First-principles data

Formula; Case; Method; Remark; Change in transition-state energy from the clean surface, with both energies relative to the gas [eV]
reaction Ru(Me-amd)2(CO)2* → Ru(CH3NC(CH3)NCH2)(Me-amd)(CO)2* + H* on Ru(10-15) precovered with 10.6 B per nm²; 1.69 nm² cell, Me-amd: N,N'-dimethylacetamidinate; rev-vdW-DF2; "this method missed its lab check on clean surfaces' barriers; the barrier may be far too high, as the path may not begin at the reactant's lowest pose; the surface itself rearranges; the search may have missed a lower arrangement of the layer; it binds differently on the clean surface"; 2.29
*RhH(CO)4 → *Rh(CO)4 + *H on CO*-precovered Rh(111), 7.9 CO* nm⁻²; 1.01 nm² of surface per periodic cell; RPBE//rev-vdW-DF2; "the clean surface was searched harder than the layer; only an estimate, as no saddle converged; the clean surface's value is doubtful"; 2.08